Computed values

When the (001) surface of Er2Mg2Ru (I4/mmm) (another cut) is calculated with r²SCAN, the specific surface energy is 0.8 J m-2.
We ran PBEsol on a (001)-oriented surface of MgCd2BeTe4 (I-4) and found that its specific surface energy is 0.4 J m-2.